First-principles data

Within DFT-HSE06, zinc-blende ZnTe is found to have a νTO(Γ) of 174 1/cm. Experiment gives ZnTe (F-43m) a zone-centre TO phonon of 177 cm⁻¹ (zincblende, bulk sample).
rock-salt YbS (space group Fm-3m) was studied in DFT-r2SCAN, where its νTO(Γ) equals 226 1/cm. Experiment gives YbS (Fm-3m) a zone-centre TO phonon of 195 cm⁻¹ (300 K).
rock-salt PbSe (space group Fm-3m) was studied in r²SCAN+rVV10 (remark: from a repeat of the vibrations alone), where its νTO(Γ) equals 45.5 1/cm. As measured, PbSe (Fm-3m) has a zone-centre TO phonon of 5.4 meV (far-infrared reflection).
AlSb (aluminum antimonide) (space group F-43m) was studied in r²SCANh, where its νTO(Γ) equals 318 1/cm. Measurements on it find a zone-centre TO phonon of 9.6 THz.
Within revPBE, rock-salt CaO is found to have a νTO(Γ) of 240 1/cm. In experiments on it, the zone-centre TO phonon is 286 cm⁻¹ (cubic, infrared reflectance).
cubic perovskite BaZrO3 was studied in revPBE+D3 (remark: the highest polar mode's), where its νTO(Γ) equals 491 1/cm.
Within r²SCAN+D4, portlandite (Ca(OH)2) (remark: the highest polar mode's) is found to have a νTO(Γ) of 3803 1/cm.
Within r²SCAN-L, CsCl-type TlI (space group Pm-3m) is found to have a νTO(Γ) of 26.2 1/cm. In experiments on it, the zone-centre TO phonon is 53 cm⁻¹ (CsCl type, infrared absorption).
Within revPBE+D3, Rb2ZrF6 (space group P-3m1) (remark: the highest polar mode's) is found to have a νTO(Γ) of 472 1/cm.
cubic KCoF3 was studied in r²SCAN+U (remark: the highest polar mode's), where its νTO(Γ) equals 217 1/cm.
Within PET-OMAD, harmonic, on a structure that the potential relaxed and DFT didn't, NaI (space group Fm-3m) is found to have a νTO(Γ) of 114 1/cm. As measured, NaI (Fm-3m) has a zone-centre TO phonon of 116 cm⁻¹ (NaCl type, infrared absorption).
Within vdW-DF-cx, cubic GaSb is found to have a νTO(Γ) of 218 1/cm. Measurements on GaSb (F-43m) find a zone-centre TO phonon of 231 cm⁻¹ (zincblende, single crystal, 300 K, Raman scattering).
γ-CuBr was studied in DFT-PBE, where its νTO(Γ) equals 118 1/cm. Measurements on CuBr (F-43m) find a zone-centre TO phonon of 127 cm⁻¹.
orthorhombic NdGaO3 was studied in DFT-PBE (remark: the highest polar mode's), where its νTO(Γ) equals 546 1/cm.
Within PBE+D3, KNb3O8 (potassium niobium oxide) (space group Cmcm) (remark: the highest polar mode's) is found to have a νTO(Γ) of 971 1/cm.
Within HSEsol, CdSiP2 (space group I-42d) (remark: the highest polar mode's) is found to have a νTO(Γ) of 499 1/cm.
Within vdW-DF2, zinc-blende CuCl is found to have a νTO(Γ) of 99.3 1/cm. Experiment gives it a zone-centre TO phonon of 166 cm⁻¹ (zinc blende, 190 K, Raman).
Within BLYP, YAG (Y3Al5O12) (remark: the highest polar mode's) is found to have a νTO(Γ) of 741 1/cm.
Within DFT-HSE06, KF (space group Fm-3m) is found to have a νTO(Γ) of 175 1/cm. Measurements on it find a zone-centre TO phonon of 190 cm⁻¹ (cubic).
Within rVV10, B1 RbCl is found to have a νTO(Γ) of 128 1/cm. In the lab, it shows a zone-centre TO phonon of 119 cm⁻¹ (far-infrared spectroscopy).
Within r²SCAN+rVV10, rhombohedral Bi2Te3 (space group R-3m) (remark: the highest polar mode's) is found to have a νTO(Γ) of 136 1/cm.
Within r²SCANh, HT-LiCoO2 (remark: the highest polar mode's) is found to have a νTO(Γ) of 622 1/cm.
alpha-MoO3 was studied in r²SCAN+D3 (remark: D3 may have made this false; the highest polar mode's), where its νTO(Γ) equals 1054 1/cm.
tetragonal BaWO4 was studied in HSE06+D3 (remark: the highest polar mode's), where its νTO(Γ) equals 829 1/cm.
zinc-blende AlN was studied in DFT (LDA), where its νTO(Γ) equals 664 1/cm. As measured, it has a zone-centre TO phonon of 655 cm⁻¹ (zincblende).
Within DFT-PBE, Nb3Br8 (niobium bromide) (space group R-3m) (remark: the highest polar mode's) is found to have a νTO(Γ) of 291 1/cm.
Within DFT-r2SCAN, chalcopyrite ZnGeP2 (remark: the highest polar mode's) is found to have a νTO(Γ) of 395 1/cm.
Within PBE+U, rock-salt NiO is found to have a νTO(Γ) of 349 1/cm. Experiment gives it a zone-centre TO phonon of 400 cm⁻¹ (298 K, green NiO, infrared).
Within DFT-HSE06, zinc-blende MnS is found to have a νTO(Γ) of 279 1/cm.
Within r²SCAN+rVV10, rock-salt RbBr (space group Fm-3m) is found to have a νTO(Γ) of 95.7 1/cm. Experiment gives RbBr (Fm-3m) a zone-centre TO phonon of 89.77 cm⁻¹ (300 K).
SrBi2Nb2O9 (space group Cmc21) was studied in BLYP (remark: the highest polar mode's), where its νTO(Γ) equals 818 1/cm.
zincochromite (ZnCr2O4) was studied in HSEsol (remark: the highest polar mode's), where its νTO(Γ) equals 630 1/cm.